Computed values

DFT (PBEsol) run on Σ51 (551)[1-10] symmetric tilt grain boundary in fcc Cu, uniaxial strain along the GB normal at 0 K with no lateral strain, 48-site bicrystal supercell, shortest dimension 2.5 Å, 12 Å between GBs, E_cut = 450 eV, zero strain at the clean bicrystal length, positive in tension finished: normal stress (at 18% strain) = 18.3 GPa, normal stress (at 21% strain) = 19.8 GPa, normal stress (at 22.5% strain) = 20.6 GPa, normal stress (at 23.25% strain) = 20.8 GPa
RPBE run on Pb_Au at the Σ7 (321)[-111] STGB in fcc Au, GB doped with 1 Pb per 0.32 nm², tension along z (GB normal) at 0 K, εxx = εyy = 0, 44-site bicrystal, min. width 5.1 Å, inter-GB distance 12 Å, εzz referred to the undoped bicrystal length, σzz > 0 for tension finished: normal stress (at 13.5% strain) = 4.8 GPa, normal stress (at 21% strain) = 4.0 GPa, normal stress (at 24% strain) = 3.7 GPa